{"formula": "C4H2N5NaO", "sg": "P21/c", "xc": "r2SCAN+rVV10", "∂Eg/∂p [meV/GPa]": -63.7, "theoretical volume deformation potential of the band gap aV [eV]": 1.14, "theoretical direct-gap volume deformation potential aV [eV]": 0.75, "K [GPa]": 17.8}
{"formula": "GeS2O8", "sg": "#146", "xc": "r2SCAN", "∂Eg/∂p [meV/GPa]": 138, "theoretical volume deformation potential of the band gap aV [eV]": -9.14, "theoretical direct-gap volume deformation potential aV [eV]": -9.20, "K [GPa]": 66.1}
{"formula": "Al2GaTe3", "sg": "#12", "xc": "r2SCAN+rVV10", "∂Eg/∂p [meV/GPa]": -148, "theoretical volume deformation potential of the band gap aV [eV]": 2.77, "theoretical direct-gap volume deformation potential aV [eV]": 1.79, "K [GPa]": 18.7}
{"formula": "BiZnFeO5", "sg": "P21/c", "xc": "r2SCAN+U", "∂Eg/∂p [meV/GPa]": 24.4, "theoretical volume deformation potential of the band gap aV [eV]": -2.52, "theoretical direct-gap volume deformation potential aV [eV]": -2.47, "normalized volume derivative of the magnetic moment, (V/M)(dM/dV)": 0.02, "K [GPa]": 103}
{"formula": "CaPbO3", "sg": "Pnma", "xc": "r2SCAN", "∂Eg/∂p [meV/GPa]": 27.1, "theoretical volume deformation potential of the band gap aV [eV]": -3.49, "theoretical direct-gap volume deformation potential aV [eV]": -3.49, "K [GPa]": 129}
{"formula": "Mn4MgCu3O12", "sg": "#204", "xc": "r2SCAN+U", "∂Eg/∂p [meV/GPa]": 12.5, "theoretical volume deformation potential of the band gap aV [eV]": -2.81, "theoretical direct-gap volume deformation potential aV [eV]": -4.63, "normalized volume derivative of the magnetic moment, (V/M)(dM/dV)": 0.88, "K [GPa]": 225}
{"formula": "cubic MoLiCsO4", "xc": "r2SCAN", "∂Eg/∂p [meV/GPa]": 20.4, "theoretical volume deformation potential of the band gap aV [eV]": -0.75, "theoretical direct-gap volume deformation potential aV [eV]": -0.75, "K [GPa]": 36.6}
{"formula": "Nd(OH)2Cl", "sg": "P21/m", "xc": "r2SCAN", "remark": "4f levels left out", "∂Eg/∂p [meV/GPa]": 10.6, "theoretical volume deformation potential of the band gap aV [eV]": -0.60, "theoretical direct-gap volume deformation potential aV [eV]": -0.60, "K [GPa]": 57.2}
{"formula": "HfNiBi2O6", "sg": "#14", "xc": "r2SCAN+U", "∂Eg/∂p [meV/GPa]": 8.5, "theoretical volume deformation potential of the band gap aV [eV]": -1.36, "theoretical direct-gap volume deformation potential aV [eV]": -1.36, "normalized volume derivative of the magnetic moment, (V/M)(dM/dV)": -0.01, "K [GPa]": 160}
{"formula": "AuSr2As", "sg": "#166", "xc": "r2SCAN+rVV10", "∂Eg/∂p [meV/GPa]": -113, "theoretical volume deformation potential of the band gap aV [eV]": 3.52, "theoretical direct-gap volume deformation potential aV [eV]": -0.88, "K [GPa]": 31.1}
{"formula": "Sr3GeSe4", "sg": "#31", "xc": "r2SCAN+rVV10", "∂Eg/∂p [meV/GPa]": -57.3, "theoretical volume deformation potential of the band gap aV [eV]": 2.38, "theoretical direct-gap volume deformation potential aV [eV]": 2.31, "K [GPa]": 41.6}
{"formula": "MoCu3O3F3", "sg": "#146", "xc": "r2SCAN", "∂Eg/∂p [meV/GPa]": 6.2, "theoretical volume deformation potential of the band gap aV [eV]": -0.33, "theoretical direct-gap volume deformation potential aV [eV]": -0.36, "K [GPa]": 53.7}
{"formula": "C4H12Cl2FeO4", "sg": "#14", "xc": "r2SCAN+rVV10", "∂Eg/∂p [meV/GPa]": 28.1, "theoretical volume deformation potential of the band gap aV [eV]": -0.42, "theoretical direct-gap volume deformation potential aV [eV]": -0.39, "normalized volume derivative of the magnetic moment, (V/M)(dM/dV)": -0.01, "K [GPa]": 14.9}
{"formula": "IrCoV2Ge2", "sg": "#6", "xc": "r2SCAN", "∂Eg/∂p [meV/GPa]": -1.8, "theoretical volume deformation potential of the band gap aV [eV]": 0.35, "theoretical direct-gap volume deformation potential aV [eV]": 0.35, "K [GPa]": 197}
{"formula": "Ag2Cr3NbS8", "sg": "C2", "xc": "r2SCAN", "∂Eg/∂p [meV/GPa]": -4.2, "theoretical volume deformation potential of the band gap aV [eV]": 0.36, "theoretical direct-gap volume deformation potential aV [eV]": 0.36, "normalized volume derivative of the magnetic moment, (V/M)(dM/dV)": 0.42, "K [GPa]": 84.2}
{"formula": "Ca2AsP", "sg": "#156", "xc": "r2SCAN+rVV10", "∂Eg/∂p [meV/GPa]": -5.7, "theoretical volume deformation potential of the band gap aV [eV]": 0.30, "theoretical direct-gap volume deformation potential aV [eV]": -1.93, "K [GPa]": 52.4}